DFT results

With DFT (r2SCAN), we obtain for MgIr2Al2 (P4/mbm, #127) an energy of formation of -0.81 eV/atom.
With DFT (r2SCAN), we obtain for Ca2Zn4Ge3Si (P-4m2, #115) a colour CIELAB (L*) of 75, a colour CIELAB (a*) of 0.00, a colour CIELAB (b*) of -7 and a colour CIELAB (C*) of 7.
With r2SCAN+U, we obtain for Rb2ZnNiF6 (Fm-3m, #225) a mean electron mass of 2.80 m_e.
Calculations on ScPdCuGa (F-43m, #216) with DFT (r2SCAN) yield a mean Bader basin volume (Sc) of 10.2 Å³, a mean Bader basin volume (Pd) of 20.1 Å³, a mean Bader basin volume (Cu) of 15.3 Å³ and a mean Bader basin volume (Ga) of 15.6 Å³.
Calculations on RhCu5 (R32, #155) with DFT (r2SCAN) yield a bulk modulus of 178 GPa.
Calculations on Tl3MgCd2F9 (P-3m1, #164) with hybrid DFT (HSE06) yield a computed least direct gap of 5.28 eV, a computed band gap with spin-orbit coupling of 5.07 eV and a computed least direct gap with spin-orbit coupling of 5.12 eV.
Calculations on ZnCoTeO6 (P-31c, #163) with r2SCAN+U yield an electron density of states mass of 7.1 m_e, an effective density of conduction states at 300 K of 4.8e+20 per cm³, a distance to the next conduction band of its spin of 0.00 eV, a hole mass of 6.0 m_e, a hole density of states mass of 12 m_e and an effective density of valence states at 300 K of 1.1e+21 per cm³.
With DFT (r2SCAN), we obtain for V2W (P-3m1, #164) an interband ε2 (3 eV) of 19 and an interband ε2 (5 eV) of 16.
With DFT (r2SCAN), we obtain for La2Au4Al3 (Cmce, #64) a mean Bader basin volume (La) of 21.4 Å³, a mean Bader basin volume (Au) of 28.5 Å³ and a mean Bader basin volume (Al) of 10.2 Å³.
With DFT (r2SCAN), we obtain for copper antimony disulphide (CuSbS2) (Cc, #9) a mean Bader basin volume (Cu) of 14.6 Å³, a mean Bader basin volume (Sb) of 23.2 Å³ and a mean Bader basin volume (S) of 24.2 Å³.
With r2SCAN+U, we obtain for KPuV2O8 (C2/m, #12) a site moments (Pu) of 2.75 μB.
With DFT (r2SCAN), we obtain for VIr5Al4 (P4/mmm) a volume of 13.5 Å³/atom.